With PET-MAD, in a cluster expansion on structures that the potential relaxed and DFT didn't, we obtain for scandium zirconium nitride (ScZrN2) in P4/mmm (pair: Sc Zr) an order–disorder Tc (MLIP cluster expansion) of 141 K, a complete disordering temperature (MLIP-based cluster expansion) of 144 K, an anti-site defect concentration at T = 1000 K (MLIP-trained CE) of 50 % and a cluster-expansion ordering energy based on a machine-learned interatomic potential of 6 meV per atom.
Calculations on Sc4Pt7Ga6 in Im-3m (pair: Ga Pt) with PET-MAD, in a cluster expansion on structures that the potential relaxed and DFT didn't (remark: or higher) yield an order–disorder Tc (MLIP cluster expansion) of 4000 K and a complete disordering temperature (MLIP-based cluster expansion) of 4000 K.
Calculations on Zr5CuSn3 in P63/mcm (pair: Cu Sn) with PET-MAD, in a cluster expansion on structures that the potential relaxed and DFT didn't (remark: or higher) yield an order–disorder Tc (MLIP cluster expansion) of 4000 K and a complete disordering temperature (MLIP-based cluster expansion) of 4000 K.
Calculations on Cs2RbNpO5 in Cmcm (pair: Cs Rb) with PET-OMATPES, in a cluster expansion on structures that the potential relaxed and DFT didn't yield an order–disorder Tc (MLIP cluster expansion) of 66 K, a complete disordering temperature (MLIP-based cluster expansion) of 239 K, an anti-site defect concentration at T = 1000 K (MLIP-trained CE) of 65.3 % and a cluster-expansion ordering energy based on a machine-learned interatomic potential of 1 meV per atom.
Calculations on PdGeTeO6 in P312 (pair: Ge Te) with PET-OMATPES, in a cluster expansion on structures that the potential relaxed and DFT didn't yield an order–disorder Tc (MLIP cluster expansion) of 2495 K, a complete disordering temperature (MLIP-based cluster expansion) of 2681 K, an anti-site defect concentration at T = 1000 K (MLIP-trained CE) of 0.0 % and a cluster-expansion ordering energy based on a machine-learned interatomic potential of 62 meV per atom.
With PET-OMATPES, in a cluster expansion on structures that the potential relaxed and DFT didn't, we obtain for BaSrCrRuO6 in F-43m (pair: Cr Ru) an order–disorder Tc (MLIP cluster expansion) of 1756 K, a complete disordering temperature (MLIP-based cluster expansion) of 1881 K, an anti-site defect concentration at T = 1000 K (MLIP-trained CE) of 0.6 % and a cluster-expansion ordering energy based on a machine-learned interatomic potential of 23 meV per atom.
With PET-OMATPES, in a cluster expansion on structures that the potential relaxed and DFT didn't, we obtain for MnNi3 in P63/mmc an order–disorder Tc (MLIP cluster expansion) of 1981 K, a complete disordering temperature (MLIP-based cluster expansion) of 2016 K, an anti-site defect concentration at T = 1000 K (MLIP-trained CE) of 0.4 % and a cluster-expansion ordering energy based on a machine-learned interatomic potential of 101 meV per atom.
With PET-OMATPES, in a cluster expansion on structures that the potential relaxed and DFT didn't, we obtain for manganese titanium nitride (MnTi3N4) in Pm-3m (pair: Mn Ti) an order–disorder Tc (MLIP cluster expansion) of 1442 K, a complete disordering temperature (MLIP-based cluster expansion) of 1484 K, an anti-site defect concentration at T = 1000 K (MLIP-trained CE) of 2.6 % and a cluster-expansion ordering energy based on a machine-learned interatomic potential of 34 meV per atom.
Calculations on intermetallic MnCu2Zn in Fm-3m (pair: Mn Zn) with PET-OMATPES, in a cluster expansion on structures that the potential relaxed and DFT didn't yield an order–disorder Tc (MLIP cluster expansion) of 1360 K, a complete disordering temperature (MLIP-based cluster expansion) of 1490 K, an anti-site defect concentration at T = 1000 K (MLIP-trained CE) of 5.3 % and a cluster-expansion ordering energy based on a machine-learned interatomic potential of 36 meV per atom.